First-principles data

trigonal Hf$_{3}$Ti$_{2}$SiC$_{6}$ in P31m, no. 157 by r2SCAN (remark: doubtful: it includes the strain energy of another functional's geometry) → mixing enthalpy with respect to P3m1 HfSiC$_{2}$ and P3m1 HfTiC$_{2}$ 48.36 meV atom⁻¹